Simulation summary

SCAN gives ordered Cd0.5Zn0.5S (space group P3m1, no. 156) a calculated smallest direct gap of 1.831 eV. MACE-MPA-0 (machine-learned potential) predicts that AlCuNi2 (space group P2/m, no. 10) has a bulk modulus of 155 GPa. PET-OMAD-S (machine-learned potential) predicts that Rb3KCd2Pb2 (space group Pm) has a shear modulus (Hill average) of 6.19 GPa, a Young's modulus (Hill average) of 15.69 GPa, a Poisson's ratio (Hill average) of 0.268, a longitudinal speed of sound in a polycrystal of 2.021 km/s, a transverse speed of sound in a polycrystal of 1.138 km/s and an elastic Debye temperature of 109.7 K. GGA-PBEsol gives Y2ZnSiN4 (space group I-42m, no. 121) (keeping the ZnY2GeN4 lattice) a calculated band gap of 0.62 eV. SevenNet-l3i5 (machine-learned potential) gives Pt2Ni9Ge (space group I4/mmm) (I4/mmm order with 67% unlike pairs) an energy of formation of -0.13 eV per atom. MACE-MPA-0 (machine-learned potential) predicts that Al5Co2Ti (space group P2/m, no. 10) (remark: without LO-TO splitting) has a top optical phonon of 367 cm⁻¹. GW (G0W0@r2SCAN) predicts that ZnMnBa2O2SeS (space group P3m1, no. 156) (spins antiparallel between neighbouring (0001) planes) has a calculated band gap of 1.94 eV. N12-SX predicts that Ga2InPAs2 (space group P3m1) has a calculated smallest direct gap of 1.087 eV. GGA-PBEsol gives Zn2Rh4TiMg (space group P4/mmm, no. 123) (P4/mmm ordering, 100% unlike pairs) a density of states within about 0.4 eV of the Fermi level of 0.425 states/eV per atom. MACE-MPA-0 (machine-learned potential) predicts that MgTiCdGa (space group Pmmm) (-1.5% biaxial strain in the (010) plane, other dimensions held) has an energy relative to the unstrained cell of 4.984 meV/atom and a mean in-plane stress, positive in tension of -3.105 GPa. GGA-PBEsol gives K3NaNb4O12 (space group Im-3m) (-3.6% biaxial strain in the (111) plane, other dimensions held) an energy relative to the unstrained cell of 50.22 meV/atom and a mean in-plane stress, positive in tension of -18.76 GPa. CAM-B3LYP gives CsMg4SbBi2 (space group P4/mmm, no. 123) a volume of 33.5 Å³ per atom. r²SCAN gives SnTiO3 (space group I4/m) an energy of formation of -2.54 eV per atom. PET-MAD-S 1.6 (machine-learned potential) predicts that LaB4C4 (space group P-6m2) (+2.4% biaxial strain in the (0001) plane, other dimensions held) has an energy relative to the unstrained cell of 23.06 meV/atom and a mean in-plane stress, positive in tension of 11.31 GPa. HSE06+D3 gives C4H4N8O2 (space group P2_1/c, no. 14) (under uniaxial strain of +2.4% in the [001] direction, other dimensions fixed) a calculated band gap of 3.54 eV. LDA gives Pt2ScSi2 (space group I4/mmm, no. 139) a calculated band gap of 0.00 eV. MS0 predicts that PbZn4Te5 (space group I-4m2) has a hole mass (harmonic mean over directions) of 0.266 m_e. MACE-MPA-0 (machine-learned potential) predicts that Ti4W5 (space group I4/mmm) (remark: without LO-TO splitting) has a top optical phonon of 239 cm⁻¹. r²SCAN predicts that Zn2Hg5Se3Te4 (space group R3m, no. 160) has a volume of 30.9 Å³ per atom. HSE06 gives Sr2Zr3O8 (space group C2/m) a calculated band gap of 5.56 eV. HSE06 gives Mg4Sn3 (space group Immm) (+5.4% shear strain between [100] and [010]) a density of states within about 0.2 eV of the Fermi level of 0.323 states/eV per atom, an energy relative to the unstrained cell of 3.446 meV/atom and a shear stress of 0.873 GPa. r²SCAN predicts that SnAlCo (space group Pnma, no. 62) (keeping the CoAlGe lattice) has a density of states within about 0.4 eV of the Fermi level of 0.471 states/eV per atom. GFN1-xTB (tight binding) predicts that pyrite-type SiN2 (-1.2% equibiaxial strain in (001)) has an energy relative to the unstrained cell of 5.339 meV/atom and a mean in-plane stress, positive in tension of -9.505 GPa. LDA gives MgZrPd2 (space group Cmmm) a density of states within about 0.2 eV of the Fermi level of 0.662 states/eV per atom.